DFT results

Within GGA-PBEsol, TaAlPt3 [Cmcm] (using the TaAlRu3 cell parameters) is found to have a density of states within about 0.2 eV of the Fermi energy of 0.433 states/eV per atom.